Simulation summary

Q: What does r2SCAN+D4 with independent particles and HSE06's gap, at long wavelengths give for rhombohedral Ga₄Ge₃SiSe₄ (R3̄m)?
A: The long-wavelength birefringence in the independent-particle approximation is 0.040 and the n(0) (IPA) is 2.96.

Task: estimate the r2SCAN result for trigonal ZnGa₃Al₂As₆ (P31m).
Answer: calculated band gap 0.0 eV

Task: estimate the r2SCAN+rVV10 result for α-NaFeO2-type KBiS₂.
Answer: enthalpy of formation -1.0 eV atom⁻¹

Q: What does r2SCAN+rVV10 give for monoclinic ZnGa₁₀Al₂As₂Se₁₃ (Cm)?
A: The volume per atom is 24 Å³ per atom.